First-principles data

- cubic AlLaO3 (Pm-3m), +3% uniaxial strain along [110]: r²SCAN directionally averaged hole effective mass (harmonic mean) 0.947 m₀, strain-induced change in total energy 10.45 meV per atom, uniaxial tensile stress (negative in compression) 10.07 GPa